DFT results

## tetragonal BaTiO3, under biaxial strain of +0.75% in the (001) plane
PBEsol results
a-axis lattice constant: 3.989 Å
cell length c: 4.001 Å
ρ: 6.082 g/cm3
⟨d_NN⟩: 2.098 Å
longest O–neighbour distance in the first coordination sphere: 1.998 Å
(001) out-of-plane strain: -0.880 %
observed: unstrained BaTiO3 (P4mm): density = 6012 kg/m³; unstrained BaTiO3 (tetragonal perovskite, P4mm): a = 3.992, c = 4.032 Å

## TiCoSi in Pnma
LDA results
D(E) averaged from about 0.4 eV below to about 0.4 eV above E_F: 0.752 states/eV per atom

## Ta4WTiC6 in C2/m, under biaxial strain of -1.2% in the (100) plane
PBE results
mean atomic volume: 10.8 A^3/atom

## ordered PdSi0.5Ge0.5 in P2_1, -2% strain applied along the [010] axis
PBE results
mean atomic volume: 15.9 A^3/atom